Simulation summary

Calculations on Zr3NiO (Cmcm, orthorhombic) with r2SCAN yield a V/N of 16 Å3/atom.
Calculations on La7YO12 (Pm, monoclinic) ((001) in-plane biaxial strain of -1.6%) with r2SCAN yield a calculated band-gap energy of 2.7 eV.
Calculations on BaTiP2 (Cmcm) with MACE-MPA-0+D3(BJ) (machine-learned potential) yield a formation energy from the elements of -1.0 eV atom⁻¹.
With r2SCAN, we obtain for NbAu2 (P6/mmm, hexagonal) ((11-20) in-plane biaxial strain of -1.5%) a density of states within about 0.2 eV of the Fermi energy of 0.294 states/eV per atom, a strain energy Es of 9.407 meV/atom and an average in-plane stress (tensile positive) of -5.946 GPa.